According to DFT (r2SCAN), a defect pair of Zr replacing Si and a vacant Si site (ZrSi–VSi) in quartz (SiO2) [#154] (in the q = 0 charge state) has a Bader charge on a single O atom at 1.1 Å from the defect centre of -0.13 e, a Bader charge on a single O atom at 1.6 Å from the defect centre of -0.77 e, a Bader charge on a single O atom at 1.8 Å from the defect centre of -0.73 e, a Bader charge on a single O atom at 1.9 Å from the defect centre of -1.48 e, a Bader charge on a single O atom at 3.0 Å from the defect centre of -1.49 e and a mean Bader charge on 2 O atoms at 3.1 Å from the defect centre of -1.42 e.